Computed values

Compound & Space group & experimental value & Functional & Formation enthalpy [eV per atom] \\
\hline
Bi$_{3}$TeSe$_{6}$ & P2$_{1}$/m & - & r²SCAN+rVV10 & -0.26 \\
CsPdTe & Pnma & - & DFT (PBEsol) & -0.68 \\
BaLaY$_{3}$Si$_{3}$O$_{13}$ & P6$_{3}$ & - & DFT (r2SCAN) & -3.53 \\
LiAl3Si6 & Cmmm & - & DFT (r2SCAN) & 0.04 \\
Bi2GeO5 & Cmc21 & - & hybrid DFT (HSE06) & -1.38 \\
VRu$_{3}$ & Pm$\bar{3}$m & - & DFT (PBEsol) & -0.07 \\
chalcopyrite CdGeAs2 & I-42d & formation enthalpy -64.8 kJ/mol & hybrid DFT (HSE06) & -0.14 \\
BaLaN$_{4}$ & C2 & - & DFT (r2SCAN) & -0.83 \\
MgCd$_{2}$Sb$_{6}$ & F222 & - & r²SCAN+rVV10 & -0.10 \\
Ba2MgO3 & C2/c & - & DFT (r2SCAN) & -2.80 \\
Mn$_{3}$GaO$_{6}$ & Ia$\bar{3}$ & - & DFT (r2SCAN) & -2.08 \\
NbO2I & Ama2 & - & r²SCAN+rVV10 & -2.23 \\